Simulation summary

With r2SCAN on r2SCAN+rVV10 geometries, we obtain for an O atom (in a molecule with no bond to the surface; bonded to C; one of 6 alike) of intact adsorbed dicobalt hexacarbonyl tert-butylacetylene on β-Si3N4(0001) surface with 6.0 NH2 and 6.0 NH groups per nm² (coverage 0.67 × 10¹⁴ cm⁻²) a Bader effective charge of oxygen in the ground state of -1.16 e and a spread of the O 1s initial-state shifts across like atoms (highest minus lowest) of 0.21 eV.